First-principles data

Calculations on Cu$_{2}$V$_{3}$ [No. 139] with r²SCAN yield a density of 7.411 g/cm³, a mean distance to the nearest neighbour of 2.516 Å and a mean distance from Cu to its 13 nearest neighbours of 2.674 Å.

Calculations on NbLaCa$_{2}$O$_{6}$ [No. 87] with HSE yield a density of 4.700 g/cm³, a mean distance to the nearest neighbour of 2.115 Å, a lattice constant a of 5.832 Å, a lattice constant c of 8.476 Å and a mean distance from the Ca site to its 8 nearest neighbours of 2.720 Å.

Calculations on ZnSiSe$_{3}$ [No. 148] with r²SCAN yield a density of 4.919 g/cm³, a mean distance to the nearest neighbour of 2.394 Å, a lattice constant a of 6.322 Å, a lattice constant c of 19.33 Å and a mean distance from the Se site to its 3 nearest neighbours of 2.443 Å.

With r²SCAN, we obtain for Lu$_{3}$C$_{2}$ [No. 164] a density of 9.609 g/cm³, a mean distance to the nearest neighbour of 2.353 Å, a lattice constant a of 3.513 Å, a lattice constant c of 8.873 Å and a mean distance from the Lu site to its first shell of neighbours of 2.424 Å.

Calculations on Ga$_{4}$Ca$_{2}$Se$_{7}$S [No. 6] with r²SCAN yield a density of 4.466 g/cm³, a mean distance to the nearest neighbour of 2.479 Å, a lattice constant a of 6.118 Å, a lattice constant b of 10.63 Å, a lattice constant c of 6.162 Å and a β of the conventional cell of 118.9 °.

Calculations on Sn$_{2}$NaAgI$_{6}$ [No. 146] with HSE yield a density of 4.632 g/cm³, a mean distance to the nearest neighbour of 3.008 Å, a lattice constant a of 8.012 Å, a lattice constant c of 21.85 Å and a mean distance from the I site to its 4 nearest neighbours of 3.204 Å.

With r²SCAN, we obtain for Bi$_{3}$Ni$_{2}$In$_{4}$Ag$_{2}$Sb [No. 5] a density of 9.505 g/cm³, a mean distance to the nearest neighbour of 2.812 Å, a lattice constant a of 9.678 Å, a lattice constant b of 9.854 Å, a lattice constant c of 5.646 Å and a β of the conventional cell of 90.16 °.

With r²SCAN, we obtain for Na$_{3}$KCsH$_{5}$ [No. 8] a density of 2.032 g/cm³, a mean distance to the nearest neighbour of 2.492 Å, a lattice constant a of 12.17 Å, a lattice constant b of 3.628 Å, a lattice constant c of 10.03 Å and a β of the conventional cell of 114.8 °.